Simulation summary

Crystal & Theory & Remark & log10 of the forward rate coefficient in s⁻¹ per surface site at 200 °C, for unit coverages of the reactants & log10 of the forward rate coefficient in s⁻¹ per surface site at 300 °C, for unit coverages of the reactants & log10 of the forward rate coefficient in s⁻¹ per surface site at 400 °C, for unit coverages of the reactants \\
\hline
MoF5* + Si* -> MoF4* + SiF* step on the Si-terminated tetragonal MoSi2(112) slab & harmonic transition-state theory on r2SCAN+rVV10//rev-vdW-DF2 & the same calculation in rev-vdW-DF2 missed its lab check on barriers; further bonds break past the saddle & 3.0 & 4.8 & 6.1 \\